Computed values

Crystal  Space group  System  Theory  Result
Ge2Si  P-3m1  +0.75% biaxial strain in the (0001) plane  GFN1-xTB (tight binding)  elastic strain energy 1.207 meV per atom; half-trace of the in-plane stress tensor (compression negative) 1.093 GPa
tetragonal Ag2SrS2  I4_1/amd, #141  +1% uniaxial strain parallel to [110]  PET-OMat-S (machine-learned potential)  elastic strain energy 0.247 meV per atom; uniaxial stress (+ tensile, − compressive) 0.312 GPa
cubic Ni5Ta  F-43m, #216  +1.2% uniaxial strain parallel to [111]  PET-MAD-S 1.6 (machine-learned potential)  elastic strain energy 1.619 meV per atom; uniaxial stress (+ tensile, − compressive) 3.720 GPa
trigonal CdMgSSe  P3m1, #156  biaxially strained by +2% in the (0001) plane  AM05  elastic strain energy 5.269 meV per atom; half-trace of the in-plane stress tensor (compression negative) 1.628 GPa
tetragonal PbSnHf4As6  I-42m, #121  biaxially strained by +1.6% in the (100) plane  SevenNet-l3i5 (machine-learned potential)  elastic strain energy 6.870 meV per atom; half-trace of the in-plane stress tensor (compression negative) 3.296 GPa
HgSe  P3221  -1.5% uniaxial strain along [1-100]  SevenNet-l3i5 (machine-learned potential)  elastic strain energy 0.211 meV per atom; uniaxial stress (+ tensile, − compressive) -0.152 GPa
MgMoN2  P63/mmc  -4.5% biaxial strain in the (10-10) plane  SevenNet-0 (machine-learned potential)  elastic strain energy 63.35 meV per atom; half-trace of the in-plane stress tensor (compression negative) -23.83 GPa
scheelite-type HfSiO4  -  biaxially strained by +2.4% in the (110) plane  r2SCAN  elastic strain energy 15.36 meV per atom; half-trace of the in-plane stress tensor (compression negative) 10.19 GPa
monoclinic Cd2KCsSPo2  Cm, #8  biaxially strained by +1.2% in the (001) plane  r²SCAN+rVV10  elastic strain energy 1.089 meV per atom; half-trace of the in-plane stress tensor (compression negative) 0.388 GPa
orthorhombic Cu2GeS2Se  Imm2, #44  biaxially strained by -1% in the (001) plane  MACE-MPA-0 (machine-learned potential)  elastic strain energy 0.934 meV per atom; half-trace of the in-plane stress tensor (compression negative) -0.760 GPa
palmierite-type V2Ba3O8  -  biaxially strained by -0.5% in the (0001) plane  PBEsol  elastic strain energy 0.304 meV per atom; half-trace of the in-plane stress tensor (compression negative) -0.627 GPa
27R-SiC  R3m, #160  +1% uniaxial strain parallel to [0001]  PET-OMat-S (machine-learned potential)  elastic strain energy 1.672 meV per atom; uniaxial stress (+ tensile, − compressive) 5.095 GPa
tetragonal In3Ru  P4_2/mnm, #136  under biaxial strain of +2% in the (110) plane, other dimensions fixed  optPBE-vdW  elastic strain energy 9.853 meV per atom; half-trace of the in-plane stress tensor (compression negative) 3.294 GPa
In5NP4  R3m  +3% uniaxial strain along [0001], other dimensions held  GFN1-xTB (tight binding)  elastic strain energy 7.470 meV per atom; uniaxial stress (+ tensile, − compressive) 3.163 GPa
Ga4AlP4Sb  Imm2  -2% biaxial strain in the (001) plane  GFN1-xTB (tight binding)  elastic strain energy 6.067 meV per atom; half-trace of the in-plane stress tensor (compression negative) -2.146 GPa
fluorite CaF2  -  under +3.38% shear between [110] and [001]  LDA  elastic strain energy 1.768 meV per atom; shear stress 1.305 GPa
tetragonal MgNaBN2  I-4m2, #119  -1.5% uniaxial strain parallel to [001]  r2SCAN  elastic strain energy 0.819 meV per atom; uniaxial stress (+ tensile, − compressive) -1.141 GPa
tetragonal AlGa2P3  I-4m2, #119  biaxially strained by +1.5% in the (001) plane  TM  elastic strain energy 3.330 meV per atom; half-trace of the in-plane stress tensor (compression negative) 1.955 GPa
rhombohedral InTl2ScCl6  R3, #146  +3% uniaxial deformation along [1-100], cell otherwise fixed  MACE-MPA-0 (machine-learned potential)  elastic strain energy 2.210 meV per atom; uniaxial stress (+ tensile, − compressive) 0.656 GPa
cinnabar (HgS)  P3_221, #154  -0.75% uniaxial strain parallel to [0001]  SCAN+rVV10  elastic strain energy 0.171 meV per atom; uniaxial stress (+ tensile, − compressive) -0.283 GPa
InGa5P5Sb  P3m1  +2.4% biaxial strain in the (0001) plane, other dimensions held  PBEsol  elastic strain energy 13.48 meV per atom; half-trace of the in-plane stress tensor (compression negative) 3.827 GPa
trigonal Hg4Cd2STe5  P3m1, #156  +1.5% uniaxial strain parallel to [1-100]  r²SCAN+SOC  elastic strain energy 0.866 meV per atom; uniaxial stress (+ tensile, − compressive) 0.555 GPa
orthorhombic Li5NBr2  Immm, #71  under +3.38% shear between [010] and [100]  LDA  elastic strain energy 1.624 meV per atom; shear stress 0.957 GPa
GaN  -  biaxially strained by +2% in the (10-10) plane  r2SCAN  elastic strain energy 10.82 meV per atom; half-trace of the in-plane stress tensor (compression negative) 7.673 GPa